## tetragonal Pd6YZr (No. 123)
r2SCAN results
bulk modulus: 159 GPa

## CaBe2As2 (P-3m1)
Boltzmann equation in r2SCAN results
share of the lattice thermal conductivity that is tunnelling between modes at 300 K by the Boltzmann equation in r2SCAN: 0.41 %
ratio of the best direction's lattice thermal conductivity to the worst's at 300 K by the Boltzmann equation in r2SCAN: 1.97
lattice thermal conductivity in its worst direction at 300 K by the Boltzmann equation in r2SCAN: 15.76 W/(m K)
mean width of the phonons, as a share of their frequency, at 300 K by the Boltzmann equation in r2SCAN: 0.60 %
mean lattice thermal conductivity in r2SCAN at 300 K: 26.0 W/(m K)